We ran LDA on r2SCAN+rVV10 geometries on an unsupported (001) nanosheet of 6 cation layers taken from the θ polymorph of Al2O3 (C2/m) (indexed with a = 11.8 Å, b = 2.9 Å, c = 5.6 Å, (2×1) slab, each surface with 5 adsorbed H2O per 34 Å²) (remark: the same calculation in r2SCAN+rVV10 missed its lab check) and found that its surface energy γ (mean of both faces, relative to the crystal and free H2O at 0 K) is -1.85 J/m2 and its integral adsorption energy per H2O, starting from the uncovered film (negative for exothermic uptake) is -1.916 eV.
When the reaction SiI3N(C(CH3)(NCH3))(CH3)* → Me-amd* + SiI3* on Si-terminated NiSi2(111) (Me-amd: N,N'-dimethylacetamidinate) is calculated with harmonic transition-state theory on r2SCAN+rVV10//rev-vdW-DF2 (remark: the same calculation in rev-vdW-DF2 missed its lab check on barriers; a lower, chelated state may have been missed; only an estimate, as no saddle converged), the base-10 logarithm of the forward reaction rate constant in s⁻¹ at 200 °C is 12.6, the base-10 logarithm of the forward reaction rate constant in s⁻¹ at 300 °C is 12.9 and the base-10 logarithm of the forward reaction rate constant in s⁻¹ at 400 °C is 13.1.
When gaseous CoFCl2 (name: dichlorofluorocobalt) is calculated with r2SCAN-D4//ωB97X-D3(BJ) (remark: not checked against measurements; not a one-electron transition, so may not be a spectrum's first strong band), the anion VDE is 4.02 eV.
We ran rev-vdW-DF2 on r2SCAN+rVV10 geometries on Mo adatom on a free-standing 1T-ZrS2 monolayer with a nearest-neighbour S divacancy across the layer, one vacancy in the top and one in the bottom face (remark: the same calculation in r2SCAN+rVV10 missed its lab check; includes a lasting relaxation of the sheet; the empty opening is metastable) and found that its Eb at the lowest-energy site, relative to the free atom (positive = bound) is 4.66 eV and its energy change from an adatom on the pristine sheet to the most stable site is -0.04 eV.
When interstitial H in amorphous In-Ga-Zn oxide (In:Ga:Zn = 1:3:2) (Fermi level at the conduction band minimum, against ½H2) is calculated with DD-PBE0 (remark: a learned potential made the glass; not checked against measurements), the formation energy standard deviation among defect sites, charge +1 is 0.23 eV and the RMS deviation of the formation energy from its site average (q = -1, q = -1 limited to hydride configurations) is 0.23 eV.
We ran r2SCAN on tetragonal (P42/nmc) ZrO2 with Al on 12.5% of the cation sites and compensating vacancies on 3.12% of the O sites, with the dopants filling adjacent cation planes in turn, normal to the polar phase's b axis (stress-free, Zr28Al4O62 cell) (remark: the same calculation in r2SCAN+rVV10 missed its lab check) and found that its ⟨ε^S⟩, static relative permittivity is 37.5, its minimum principal static dielectric constant (clamped, constant strain) is 23.1, its median principal value of the static relative permittivity tensor, constant strain is 40.5 and its largest principal static relative permittivity ε^S is 49.0.
When single Li atom on freestanding pristine monolayer 1T-PtS2 (as adsorbed) is calculated with r2SCAN+rVV10 (remark: the spin state depends on the k-mesh), the atomic moment of lithium by Hirshfeld analysis is 0.03 μB and the total magnetic moment is 1 μB.
When an O atom (neighbours Ga at 1.85 Å (which has 4 O), Ga at 1.96 Å (4 O), In at 2.17 Å (6 O); 2.79 Å from the defect) at an O vacancy (charge +1; the missing O was bonded to 1 Ga and 2 Zn; nearest metals Ga at 1.5 Å, Zn at 2.0 Å, Zn at 2.0 Å, Ga at 2.9 Å and Ga at 3.0 Å) in amorphous InGaZnO4 generated with a cooling rate of 3 K/ps is calculated with r2SCAN (remark: a learned potential made the glass; this form is never the stable one in HSE06), the s-orbital spin population in the atom's PAW sphere is 0.004 electrons and the l = 1 projected spin population in the atom's PAW augmentation sphere is 0.049 electrons.
When the reaction Cl* + H* → HCl(g) (recombinative desorption) at an adatom and the nearest rest atom (Si-Cl and Si-H) on otherwise clean adatom-reconstructed Si(111)-2×2 surface (surface cell area 1.54 nm²) is calculated with RPBE//r2SCAN+rVV10 (remark: r2SCAN+rVV10 missed its lab check on barriers; no saddle was found), the forward reaction barrier, Ea,fwd is 2.23 eV.
When the F–As complex (F_O–As_Si) in quartz (silica) (P3221, trigonal) (charge -1, spin 1/2, about C1 symmetry, nucleus: Si with 4 O at 1.60 to 1.63 Å, 3.0 Å from the atom with the most spin) is calculated with r2SCAN on HSE06 geometries (remark: this charge is never the stable one), the atomic spin population (Voronoi partitioning) is 0.002 electrons.
We ran HSE06 on a N interstitial defect (N_i) in CuAu-ordered AlGaAs2 (chemically ordered alloy) (remark: a lower state may be missing; this method missed its lab check on levels) and found that its 300 K emission peak width (FWHM) for capture of a VBM hole by the -1 charge state is 0.41 eV.
When indium-doped zinc blende Al0.67Sc0.33N, 16.7 at.% on the cation sublattice (fully relaxed Al24Sc16In8N48 supercell, one special quasi-random structure) is calculated with r2SCAN+rVV10 (remark: not checked against measurements), the lattice constant a is 4.630 Å.
We ran r2SCAN+rVV10 on the reaction [C6H13S]* + MoCl5 → Cl* + [C6H13S]MoCl4 at a full inhibitor layer of hexanethiol (bound by HexSH → C6H13S* + ½ H2; 6.1 per nm²) on clean tungsten (110) surface (1.48 nm² surface unit cell) (remark: not checked against measurements; the top may be a constrained point on the way into the layer) and found that its apparent activation energy relative to the separated reactants is 2.22 eV.
When a free pair of neutral sulfur and argon atoms (state: lowest found, energy reference: free atoms) is calculated with scalar-relativistic Hartree-Fock (remark: not checked against measurements), the interatomic potential at 1.6 Å is 7.463 eV, the interatomic potential at 1.8 Å is 4.263 eV, the interatomic potential at 2 Å is 3.005 eV, the interatomic potential at 2.2 Å is 2.209 eV, the interatomic potential at 2.4 Å is 1.231 eV and the interatomic potential at 2.6 Å is 0.675 eV.
When W-for-Ga substitution with extra H near the interface of a-SiO2 capping a-InGaZnO4 (model 2) (a-InGaZnO4 side of interface 1, d = 2.5 Å) is calculated with r2SCAN (remark: one site in one model; a metastable level in HSE06; the glass itself may hold the carrier; the passivant doesn't stay bonded at the defect; includes a wider rearrangement of the stack; an unsure charge correction; its depth differs with its charge; the same calculation in HSE06 missed its lab check), the E(+3/+2) − EV, with EV of amorphous InGaZnO4 is 1.49 eV.
When solid Ti(C5H5)Cl3 (molecular crystal, space group P21/m, 2 formula units per primitive cell) is calculated with rev-vdW-DF2, the average length of the Ti–Cl bonds is 2.239 Å, the average length of the Ti–C bonds is 2.353 Å, the nearest Cl–H distance between neighboring molecules is 2.68 Å, the nearest Cl–C distance between neighboring molecules is 3.47 Å, the smallest intermolecular Cl–Cl separation is 3.61 Å and the nearest Ti–Cl distance between neighboring molecules is 4.39 Å.
We ran HSE06 on r2SCAN+rVV10 geometries on the 180° domain wall on (010) in polar orthorhombic (Pca21) ZrO2 (model with retained tetragonal pattern and half-cell polar-layer offset, -1% biaxial strain perpendicular to the polarization axis) (remark: not checked against measurements) and found that its domain wall energy is 263 mJ/m² and its barrier for the whole wall to move one step, with oxygen staying in its cation tetrahedron is 43.8 mJ/m².
We ran r2SCAN+rVV10 on a single Cu adatom at a close-packed step of Ta(110) (remark: this method missed its lab check on barriers; the program warned about an electronic state; the slab's magnetism may be an artefact) and found that its upper-terrace diffusion barrier (hopping) is 0.334 eV, its step-descent barrier by hopping, from the upper step edge is 0.701 eV, its Ehrlich–Schwoebel barrier for hopping (step-descent saddle energy minus terrace saddle energy) is 0.509 eV, its activation energy for step descent via the exchange mechanism, starting at the upper edge is 0.978 eV and its Ehrlich–Schwöbel barrier via atomic exchange (saddle-point energy at the step minus that on the terrace) is 0.785 eV.
When a Si dangling bond (back-bonded to two Ge and one Si) near the HfO2/SiO2/Si0.75Ge0.25(001) interface with Si0.75Ge0.25 strained to Si (0.6 Å into the Si0.75Ge0.25 from interface 4, the lower (001) face of Si0.75Ge0.25 against SiO2, total charge 0, reaction: Si• + H2 → Si-H + H) is calculated with r2SCAN (remark: one path at one site in one model; the released atom ends up bonded, not free; an end point may not be fully relaxed; the path dips below its end; only H's modes are counted; the same calculation in HSE06 missed its lab check), the ΔZPE of the forward barrier for H is -0.153 eV, the ΔZPE of the forward barrier for D is -0.108 eV, the zero-point energy correction to the reverse barrier for hydrogen is -0.136 eV, the ZPE correction to the reverse activation energy (D) is -0.096 eV, the ZPE correction to ΔE_rxn with ordinary hydrogen (protium) is -0.017 eV and the reaction-energy shift from zero-point motion for ²H is -0.012 eV.
When one HF molecule in porous OSG low-k dielectric (SiCOH) with Si:CH3 = 3:2 (represented by Si27C18O45H54) (at the limiting aperture of a single model cell, centered 2.26 Å from the closest atom of the undeformed glass, with a nearest contact of 2.10 Å from diffusant H to network H) is calculated with transition-state theory on r2SCAN+rVV10 (remark: not checked against measurements; the glass is a bond-switching model; may hold only below about 10^4 Pa; one of the path's saddles is unconfirmed, so the barrier may be too low; a lower path may be missing; uncertain by an order of magnitude or more; a real film may be far more permeable), the log_10 of the 25 °C dilute-gas permeability through that cell, expressed in mol s⁻¹ m⁻¹ Pa⁻¹ is -9.4.
We ran r2SCAN+rVV10 on the reaction H2(g) + CH3* → H* + CH4(g) (exchange with a surface group; the molecule's H atom bonds to the surface group's C atom, and the rest of the molecule stays on the surface) at a surface In atom on otherwise clean InP(001)-2×4 with mixed dimers (a neighbouring P bears H, 2.77 nm² cell) (remark: not checked against measurements) and found that its activation energy from the adsorbed state is 1.81 eV, its TS energy vs. separated reactants is 1.77 eV and its backward barrier from the adsorbed products is 2.35 eV.
We ran r2SCAN on an O atom (bonded to 1 In and 2 Ga; 3.74 Å from the defect) at interstitial H (charge -1; as H on metal; nearest metals Ga at 1.8 Å, In at 1.9 Å, Ga at 2.8 Å, In at 3.1 Å and In at 3.3 Å) in amorphous multicomponent oxide with In, Ga and Zn cations in a mole ratio of 2:2:1 (remark: such values missed their lab check; a learned potential made the glass; usually not the lowest form at this charge) and found that its NQCC C_Q for ¹⁷O is 5.58 MHz and its quadrupolar asymmetry is 0.20.
When gaseous SiF4(thf)⁻ (doublet, in loosely held pieces, anion of: tetrafluoro(tetrahydrofuran)silicon) is calculated with ωB97X-D3(BJ) (remark: the ion is at best metastable), the shortest Si–F distance is 1.644 Å and the R_Si–O is 5.168 Å.
When a Zn atom (neighbours O at 1.90, 1.98 and 2.15 Å; H at 1.62 Å; nearest metal Ga at 2.63 Å; 1.62 Å from the defect) at an O vacancy holding one H (charge -1; as H on metal; the missing O was bonded to 2 In, 1 Ga and 1 Zn; nearest metals In at 2.1 Å, Zn at 2.1 Å, Ga at 2.1 Å, In at 2.2 Å and Zn at 3.3 Å) in amorphous multicomponent oxide with In, Ga and Zn cations in a mole ratio of 2:1:3 is calculated with r2SCAN (remark: not checked against measurements; a learned potential made the glass; metals trap two of the electrons, and in HSE06 such forms are almost never as stable as charge +1; includes a lasting rearrangement of the glass; without the cell's charged background, about 0.2 eV higher per unit of positive charge; with the core hole its sign may differ), the initial-state chemical shift of the Zn 1s binding energy from its mean in the defect-free film is 0.95 eV and the change in the atom's initial-state Zn 1s binding energy on introducing the defect is 0.01 eV.